DFT results

compound, symmetry, case, theory, remark, result
wurtzite AlN, P63mc, "Zn on Al's site next to Zn on Al's site, charge -1, spin 1/2, about Cs symmetry, nucleus: N with 3 Al at 1.85 to 1.88 Å and 1 Zn at 2.00 Å, 3.21 Å from the atom with the most spin, mean of 2 alike", HSE06 hybrid DFT, -, isotropic ¹⁴N hyperfine coupling a 3.69 MHz; axial ¹⁴N hyperfine coupling b (A∥ = a + 2b) 3.15 MHz; quadrupole coupling eQVzz/h of ¹⁴N 0.92 MHz; field-gradient asymmetry η 0.36; net spin on the atom (in its Voronoi cell) 0.058 electrons; net s spin on the atom (in its PAW sphere) 0.002 electrons
hexagonal gallium(III) nitride, -, "complex of a Ga-site vacancy and Sc at the Ga position, charge -1, spin 1, about Cs symmetry, nucleus: N with 2 Ga at 1.85 Å and 1 Sc at 1.97 Å, 3.4 Å from the atom with the most spin", PBEsol on HSE06 geometries, -, isotropic ¹⁴N hyperfine coupling a 3.62 MHz; axial ¹⁴N hyperfine coupling b (A∥ = a + 2b) 3.22 MHz; quadrupole coupling eQVzz/h of ¹⁴N 1.49 MHz; net spin on the atom (in its Voronoi cell) 0.150 electrons
h-boron nitride, "P6₃/mmc, #194", "complex of Be at the B position and Al at the B position, at the measured lattice, charge +1, spin 1, about C1 symmetry, nucleus: N with 2 B at 1.44 to 1.45 Å and 1 Be at 1.58 Å, 2.73 Å from the atom with the most spin", HSE06 hybrid DFT, -, isotropic ¹⁴N hyperfine coupling a 6.88 MHz; axial ¹⁴N hyperfine coupling b (A∥ = a + 2b) 10.8 MHz; quadrupole coupling eQVzz/h of ¹⁴N 3.92 MHz; field-gradient asymmetry η 0.64; net spin on the atom (in its Voronoi cell) 0.436 electrons; net s spin on the atom (in its PAW sphere) 0.010 electrons
β-silicon nitride, "P6₃/m, #176", "Hg at the Si position, charge +1, spin 3/2, about C1 symmetry, nucleus: N with 2 Si at 1.74 Å and 1 Hg at 2.13 Å, with the most spin", PBEsol on HSE06 geometries, the ground state is unsure, isotropic ¹⁴N hyperfine coupling a 8.70 MHz; axial ¹⁴N hyperfine coupling b (A∥ = a + 2b) 6.92 MHz; quadrupole coupling eQVzz/h of ¹⁴N 1.51 MHz; net spin on the atom (in its Voronoi cell) 0.655 electrons